Calculated properties

Task: estimate the PET-MAD-S 1.6 (machine-learned potential) result for a Se dopant on a S site in AgPd₂S₃ (space group P-3m1) (site fraction 1/18).
Answer: substitution energy 0.07 eV

Task: estimate the r²SCAN+rVV10 result for a (100)-oriented surface of Pd₂GeSi (space group P2₁) (4.9 Å thick film).
Answer: work function 4.58 eV

Q: What does r2SCAN give for a (110)-oriented surface of Sc₄Y (space group I4/mmm) (7.0 Å thick film)?
A: The work function is 2.88 eV.

Q: What does rMS-RPBEl give for TaFeCo2As2 (space group Pmc21)?
A: The density of states within about 0.4 eV of the Fermi level is 0.563 states/eV per atom, the spin polarisation near the Fermi level is -15.88 % and the largest spin moment on one atom is 2.764 μB.

Task: estimate the PBEsol result for SrMgZnSb2O8 (space group P3) (remark: doubtful).
Answer: hole mass (harmonic mean over directions) 5.859 m_e

Task: estimate the PET-OMAD-S (machine-learned potential) result for Ti₃Hf₂Ge₄ (space group P2₁/c).
Answer: bulk modulus 131 GPa

Q: What does PBEsol give for the (10-10) surface of CaZnSn (space group P63mc) (4.0 Å film)?
A: The calculated band gap is 0.00 eV.

Task: estimate the HSE06 result for a neutral vacant Se site (site 1 of 2) in BiLa₄AsSe₂ (space group P2/m) (cell size N_atoms = 32).
Answer: density of states within about 0.4 eV of the Fermi level 0.400 states/eV per atom

Q: What does HSE12 give for the (010) surface of Y2PdGe (space group Amm2) (3.9 Å film)?
A: The ionization energy is 2.13 eV.

Task: estimate the r²SCAN+D3(BJ) result for a Sn dopant on a Bi site (site 1 of 2) in InBi₂Sb₃Te₉ (space group P3m1) (site fraction 1/6).
Answer: calculated gap between filled and empty levels 0.000 eV

Q: What does PBEsol give for a (110)-oriented surface of Sn₂Pb₂SSe₃ (space group P4mm) (11.9 Å thick film)?
A: The electron affinity is 3.58 eV.

Q: What does PBEsol give for Sn3SiO8 (space group Immm)?
A: The electron effective mass is 0.22 electron masses.